DFT results

1. Pt2SSe3 (C2/m): PBE+D3(BJ) mean density of states in a window of roughly ±0.4 eV centred on E_F 0.231 states/eV per atom, energy relative to the Pm ordering 0.906 meV atom⁻¹
2. TaNb2Ru9 (P4/mmm), -2.4% uniaxial strain along [110], other dimensions held: PBE mean density of states in a window of roughly ±0.4 eV centred on E_F 1.087 states/eV per atom, E_strained − E_unstrained 14.09 meV atom⁻¹, uniaxial tensile stress (negative in compression) -12.76 GPa
3. ReMoS3Se (Pmm2), (010) biaxial strain, ε_∥ = -2.4%, ε_⊥ = 0: rev-vdW-DF2 mean density of states in a window of roughly ±0.4 eV centred on E_F 0.384 states/eV per atom, E_strained − E_unstrained 13.93 meV atom⁻¹, average in-plane normal stress (+ tensile, − compressive) -5.360 GPa
4. SnGeSi5C5 (Cm), under biaxial strain of +1% in the (001) plane: PBEsol mean density of states in a window of roughly ±0.4 eV centred on E_F 0.158 states/eV per atom, E_strained − E_unstrained 1.937 meV atom⁻¹, average in-plane normal stress (+ tensile, − compressive) 1.802 GPa